First-principles data

[r2SCAN+rVV10] ZnTe(110) on SnS(100): work of separation (WoS) = 0.264 J/m², shortest film–substrate distance = 3.56 angstrom, interface dipole = 0.114 eV